First-principles data

When diffusion of the pair of substitutional Si and a vacancy on Al sites along the (101)[010] symmetric tilt grain boundary in θ-CuAl2 is calculated with r2SCAN (remark: not checked against measurements; a lower structure of the clean boundary exists), the E<sub>seg</sub> relative to the same defect in bulk CuAl<sub>2</sub> (negative = bound) is -0.53 eV.